Computed values

Task: estimate the r²SCAN+rVV10 result for the P21/c monoclinic phase of HfO2 with Ca dopants on 3.12% of cation sites and Ta co-dopants on 6.25% (zero external stress, random alloy modelled by one Hf29Ta2CaO64 SQS).
Answer: density 10.010 g/cc and effective frequency of the polar phonons 342 cm⁻¹

Task: estimate the ωB97M-V//ωB97X-D3(BJ) result for the RuClF4···HCl precursor complex on the gas-phase protolysis pathway to RuCl2F3 + HF (2S + 1 = 4) (remark: not checked against measurements).
Answer: relative enthalpy at 298 K (vs. separated reactants) -52.3 kJ mol⁻¹

Q: What does DFT-r2SCAN give for N trapped at a vacancy of Al in Ni3Al (Pm-3m, #221) (remark: not checked against measurements; run without spin, though r2SCAN would give the crystal moments)?
A: The log₁₀ cv for 50% N trapping at 100 °C (cv in vacancies per host atom) is -7.4, the log₁₀ cv for 50% N trapping at 400 °C (cv in vacancies per host atom) is -5.0 and the log₁₀ cv for 50% N trapping at 800 °C (cv in vacancies per host atom) is -3.9.

Task: estimate the DFT-PBEsol result for the band of the antisymmetric C-H stretch of CH3 bonded to C (2 modes per cell) at the reacting site after the step Ru(EtCp)2 → C14H17Ru* + H* (Ru(EtCp)2 dissociates at a C-H bond of an ethyl's CH3) on bare iridium (111) substrate (1.0 nm² per periodic cell) (remark: the product may have lower forms).
Answer: avg. bond length (stretching bonds) 1.104 Å

Q: What does PBEsol ΔSCF on r²SCAN+rVV10 geometries give for a C atom (in C2H6N; bonded to 3 H and N; one of 2 alike) of reacted Ta(NMe2)5 (split into C8H24N4Ta (on Ni and Si) and C2H6N (on Ni and Si)) on NiSi(010) (clean surface, Pnma indexing, b = shortest axis) (adsorbate coverage of 0.44 per nm²) (remark: not checked against measurements; the thin slab distorts; the surface is metastable, as it has a lower form; other products may be lower)?
A: The C 1s XPS chemical shift vs. C bonded to 3 H and N in gas-phase Ta[N(CH3)2]5 (adsorbate-free surface work function added) is -0.23 eV.

Q: What does r²SCAN-D4/SMD//B3LYP-D4 give for the aqueous cleavage of the Ge-Si bond of Ge(SiH3)(OH)2-SiH3 (a cluster model of SiGe) by HF (2 further explicit waters, etchant at 1 mol/L, direct path with no adduct) (remark: this method missed its lab check)?
A: The Gibbs energy change ΔG for forming the prereaction complex from the separated reactants at 25 °C is 15.8 kJ mol⁻¹, the Gibbs energy of the first transition state relative to the separated reactants (Ge-F forms, Ge-Si breaks and 2 H transfers, 25 °C) is 148.2 kJ/mol, the ΔG(INT) relative to isolated reactants (bond cleaved, new group on central atom, T = 25 °C) is 132.6 kJ mol⁻¹, the Gibbs free energy change from the isolated reactants to the second transition state (involving 2 H transfers) at 25 °C is 130.2 kJ mol⁻¹ and the relative Gibbs energy of the post-reaction complex (25 °C, separated reactants as zero) is -19.0 kJ mol⁻¹.

Q: What does HSE06 ΔSCF on r²SCAN geometries give for an In atom (neighbours O at 2.02, 2.19, 2.28, 2.30 and 2.64 Å; H at 1.83 Å; nearest metal In at 3.17 Å; 1.83 Å from the defect) at interstitial H (charge -1; as H on metal; nearest metals In at 1.8 Å, In at 2.3 Å, In at 2.4 Å, In at 3.6 Å and In at 3.7 Å) in amorphous In-Zn-O with In:Zn = 5:1 (remark: not checked against measurements; a learned potential made the glass; usually not the lowest form at this charge; includes a lasting rearrangement of the glass; without the cell's charged background, about 0.2 eV higher per unit of positive charge)?
A: The In 3d XPS binding energy shift vs. the mean over In atoms in the defect-free film is 0.32 eV.

Task: estimate the LAK on r²SCAN geometries result for an O atom (neighbours Ga at 1.84 Å (which has 3 O), Ga at 1.86 Å (4 O), Zn at 2.02 Å (4 O); 2.68 Å from the defect) at an O vacancy holding one H (charge 0; as H on metal; the missing O was bonded to 2 Ga and 2 Zn; nearest metals Ga at 1.8 Å, Zn at 1.8 Å, Zn at 2.5 Å, Ga at 2.6 Å and Zn at 3.3 Å) in amorphous multicomponent oxide with In, Ga and Zn cations in a mole ratio of 1:1:4 (remark: a learned potential made the glass; it may ionize in a larger cell; this form is never the stable one in HSE06).
Answer: local s spin magnetization inside the PAW sphere 0.006 electrons and on-site p spin magnetisation within the PAW radius 0.068 electrons

Q: What does r²SCAN+rVV10 give for SiMe3Cl adsorbed on amorphous Si3N4 with 4.3 F and 4.3 NH per nm² (molecular adsorbate, areal density 0.86 nm⁻²) (remark: one small patch, and a learned potential made the glass; the surface is metastable, as it has a lower form)?
A: The surface deformation energy is 0.02 eV, the ΔE_def of the adsorbate is 0.01 eV, the interaction energy of the deformed adsorbate and surface is -0.64 eV and the adsorption energy contribution from nonlocal vdW correlation is -0.36 eV.

Task: estimate the DFT-r2SCAN result for interstitial hydrogen in amorphous indium gallium tin oxide (In:Ga:Sn = 4:1:1) (sample of 18 electron-trapping sites, Fermi energy at the conduction band edge) (remark: a learned potential made the glass; not checked against measurements).
Answer: fraction of sites with thermodynamically stable charge state +1 100 %

Task: estimate the RPBE//rev-vdW-DF2 result for the reaction Al(C2H5)3* → Al(C2H5)2* + C2H5* on Al/Ni-terminated NiAl(110) precovered with 3.0 (EtCp) per nm² (1.64 nm² cell).
Answer: saddle-point energy with respect to the gaseous reactant 1.49 eV

Q: What does RPBE//r²SCAN+rVV10 give for the etch step *Al + *OH + HF(g) → *Al-F + H2O(g) (HF turning OH into H2O) on amorphous Al2O3 surface bearing 7.2 OH per square nanometre (1.11 nm² slab cell) (remark: not checked against measurements; a better way to the gas may need less; one patch of a glass that a learned potential made; other bonds change too; the surface is metastable, as it has a lower form)?
A: The desorption energy of the gaseous reaction product is 0.52 eV.